Computed values

We ran r2SCAN on In₃GaPAs₃ (R3m) (at 4 GPa) and found that its volume per atom is 25 Å³/atom. When Co₃NiAl₆ (Amm2) is calculated with PET-OMat-S (machine-learned potential) (remark: without LO-TO splitting), the ω_max(Γ) is 394 cm-1.